Computed values

lithium zinc thiophosphate (LiZnPS4) [I-4, tetragonal] by HSE -> calculated E_g^dir 4.26 eV
RbDyO2 [R-3m] by HSE (remark: 4f levels left out) -> calculated E_g^dir 5.25 eV, calculated band gap with SOC 5.02 eV
AgAuO2 [P21/c, monoclinic] by HSE -> calculated E_g^dir 2.10 eV
CsTmS2 [R-3m, rhombohedral] by HSE (remark: 4f levels left out) -> calculated E_g^dir 3.72 eV
Mg5ZnN4 [Pmmn, orthorhombic] by HSE -> calculated E_g^dir 2.14 eV, density 3.33 g/cm3, decomposition energy (negative if stable) 101 meV/atom
copper(II) chromite (CuCr2O4) [I41/amd, tetragonal] by r2SCANh -> calculated E_g^dir 1.56 eV, density 5.50 g/cm3, decomposition energy (negative if stable) 7 meV/atom; vs experiment: density 5.4 g/cm³ (tetragonal spinel)
SrSc2Te4 [Pnma, orthorhombic] by r2SCANh -> calculated E_g^dir 1.24 eV, calculated band gap with SOC 1.02 eV, density 5.25 g/cm3, decomposition energy (negative if stable) -2 meV/atom
Sr(IO3)2·H2O [P21/c] by r2SCAN0 -> calculated E_g^dir 6.52 eV, density 4.45 g/cm3, decomposition energy (negative if stable) 6 meV/atom
Cs3Nb2S11 [P21/c, monoclinic] by HSE -> calculated E_g^dir 2.41 eV
KNa2AgO2 [Pnnm, orthorhombic] by HSE -> calculated E_g^dir 3.25 eV
Cs2InBr5 [Pnma] by HSE -> calculated E_g^dir 3.08 eV, calculated band gap with SOC 3.00 eV
pyrochlore lutetium pyrogermanate by HSE -> calculated E_g^dir 5.49 eV
Li4Bi2O5 [P-1, triclinic] by HSE -> calculated E_g^dir 3.59 eV
Mg2HgCdS4 [I-42m] by r²SCAN -> calculated E_g^dir 2.03 eV
Sr3MoO6 [Cmc21, orthorhombic] by HSE -> calculated E_g^dir 2.83 eV, calculated band gap with SOC 2.79 eV
magnesioferrite (magnesium ferrite) by r2SCAN+U -> calculated E_g^dir 1.99 eV
calcite-type AlBO3 [R-3c] by HSE -> calculated E_g^dir 8.05 eV
RbAs [P212121, orthorhombic] by HSE -> calculated E_g^dir 1.25 eV
tetragonal barium tungstate by HSE -> calculated E_g^dir 6.39 eV
Sc2GeTe4 [C2/m, monoclinic] by HSE -> calculated E_g^dir 1.27 eV, calculated band gap with SOC 0.64 eV, density 5.34 g/cm3, decomposition energy (negative if stable) 45 meV/atom
magnesium aluminum oxide spinel by HSE -> calculated E_g^dir 7.24 eV
SrCa3O4 [Pm-3m, cubic] by HSE -> calculated E_g^dir 5.02 eV
InSiSe3 [R-3, rhombohedral] by HSE -> calculated E_g^dir 2.11 eV
BaPdS2 [Cmcm, orthorhombic] by HSE06+D3 -> calculated E_g^dir 1.12 eV, density 5.26 g/cm3, decomposition energy (negative if stable) 22 meV/atom